Computed values

InGaZnO₄ (amorphous, low density, 4.75 g/cm³), O atom (of a hydroxyl; neighbours Ga at 1.87 Å (which has 4 O), In at 2.19 Å (6 O), In at 2.60 Å (5 O); H at 0.993 Å; 0.99 Å from the defect) at interstitial H (charge +1; as a hydroxyl; nearest metals Ga at 2.3 Å, Ga at 2.6 Å, In at 2.7 Å, Ga at 2.9 Å and Ga at 3.1 Å) / HSE06 on r2SCAN geometries (remark: such values missed their lab check; a learned potential made the glass; includes a lasting rearrangement of the glass) / ¹⁷O C_Q -4.95 MHz / electric-field-gradient (EFG) asymmetry η 0.84